First-principles data

heavily sulfur-doped GaAlAs2 (P-4m2) with 6.25% arsenic-site substitution (1.4×10²¹ cm⁻³) (ordered alloy, periodic array of neutral dopants, at the undoped r2SCAN lattice, site symmetry mm2) was studied in DFT-r2SCAN (remark: not checked against measurements), where its mean nearest-neighbor distance of S equals 2.469 Å, its shortest nearest-neighbor distance of S equals 2.394 Å, its longest nearest-neighbor distance of S equals 2.544 Å, its displacement of S from the lattice site equals 0.04 Å and its mean nearest-neighbor distance of the replaced atom in the undoped host equals 2.457 Å.